Simulation summary

[GaCl₆]3− in water, octahedral, spin multiplicity 1 by B3LYP-D4/C-PCM with 12 explicit outer waters -> average first-shell Ga–Cl distance 2.430 Å, total number of HBs donated to the outer solvating waters 0.00, no. of H-bonds accepted from outer H₂O 11